Simulation summary

crystal & space group & functional & result \\
\hline
SmN (samarium nitride) & No. 225 & r2SCAN meta-GGA & compression modulus 158 GPa \\
YBiSn2O7 (yttrium bismuth tin oxide) & No. 74 & r2SCAN meta-GGA & calculated band gap 3.5 eV \\
intermetallic Ca5MgAg6 & No. 71 & r2SCAN meta-GGA & average net Bader charge per Ca atom 1.33 e; average net Bader charge per Mg atom 1.47 e; average net Bader charge per Ag atom -1.36 e \\
PbGaNpO5 (lead gallium neptunium oxide) & No. 15 & r2SCAN meta-GGA & net magnetization 0.19 T \\
HgSn2I4 & R-3m & HSE06 hybrid DFT & calculated minimum vertical gap between the valence and conduction bands 2.07 eV; calculated band gap with SOC 1.89 eV; calculated minimum vertical band gap in the presence of SOC 1.89 eV \\
intermetallic Mg2Au6Sn & No. 12 & r2SCAN meta-GGA & interband part of Im ε(ω) at a photon energy of 3 eV 7.4; interband part of Im ε(ω) at a photon energy of 5 eV 4.2 \\
BaVO2(SeO3)F & No. 61 & r2SCAN meta-GGA & O 2p orbital occupancy per atom 4.8; barycentre of the filled part of the O 2p band referenced to the valence band edge Ev -2.11 eV; F 2p orbital occupancy per atom 5.7; barycentre of the filled part of the F 2p band referenced to the valence band edge Ev -2.72 eV \\
Nb2V2W3 & C2/m & r2SCAN meta-GGA & plasma frequency 5.59 eV; vF,rms 5.02 ×10⁵ m/s; electrical resistivity times electron MFP 9.00 ×10⁻¹⁶ Ω m²; lowest Drude plasma frequency 4.92 eV; largest intraband plasma frequency 6.25 eV; product of resistivity and electron mean free path along the most favourable axis 7.48 ×10⁻¹⁶ Ω m² \\
CuUF6 (copper uranium fluoride) & No. 2 & r2SCAN+U & mean Bader basin volume V_Bader of Cu 9.3 Å³; mean Bader basin volume V_Bader of U 17.2 Å³; mean Bader basin volume V_Bader of F 15.8 Å³ \\
CsNaTlSb (cesium sodium thallium antimonide) & No. 160 & r2SCAN with spin–orbit coupling & spin-splitting energy ΔE (VB) 220 meV; magnitude of the conduction-band spin splitting 250 meV \\
NiFeGaO4 (nickel iron gallium oxide) & No. 91 & r2SCAN+U & calculated band gap 2.1 eV \\
Mg3MnN4 (magnesium manganese nitride) & No. 31 & r2SCAN meta-GGA & mean Bader basin volume V_Bader of Mg 5.3 Å³; mean Bader basin volume V_Bader of Mn 7.8 Å³; mean Bader basin volume V_Bader of N 18.0 Å³ \\